DFT results

crystal & symmetry & case & method & remark & substitutional energy [eV] \\
\hline
SrIrZn2 & R3m & Mn substituting for Ir, 1 in 8 & PBEsol & - & 1.5 \\
Y₆PtIn₂ & P-62m, No. 189 & point defect Al_In, sublattice concentration 1/6 & PET-OMAD-S (machine-learned potential) & - & 0.4 \\
ordered Mg₀.₅Zn₀.₅Se₀.₂₅Te₀.₇₅ & Pm, No. 6 & point defect As_Se, sublattice concentration 1/4 & PBEsol & - & 1.9 \\
kagome-staircase Ni₃V₂O₈ & - & point defect Li_V, sublattice concentration 1/4 & BLYP & doubtful: it includes the strain energy of another functional's geometry & 5.8 \\
ScCu2InO4 & C2/m & Ag substituting for Cu (site 2 of 3), 1 in 8 & PBEsol & - & 0.6 \\
BaSr₂RhO₅ & Immm, No. 71 & point defect Bi_Rh, sublattice concentration 1/4 & PBEsol & - & 0.5 \\
SrY2O4 & Fd-3m & Lu substituting for Y, 1 in 8 & vdW-DF & doubtful: it includes the strain energy of another functional's geometry & 0.2 \\
orthorhombic InS & - & point defect Pd_S, sublattice concentration 1/16 & r2SCAN & doubtful: it relaxed to a cell whose proportions differ from the given one's by over 8% & 1.8 \\
In₅Se₆ & C2/m, No. 12 & point defect Cd_In (site 2 of 3), sublattice concentration 1/15 & SevenNet-0 (machine-learned potential) & - & -0.2 \\
Ba2NiSi3 & P-62m & Ga substituting for Si (site 1 of 2), 1 in 18 & r2SCAN & - & 0.2 \\
InHS & P-1, No. 2 & point defect Sb_S, sublattice concentration 1/8 & r²SCAN+D4 & - & 2.6 \\
Ca₂IrCuN & P4/mmm, No. 123 & point defect Ru_Ir, sublattice concentration 1/6 & r2SCAN & - & 0.6 \\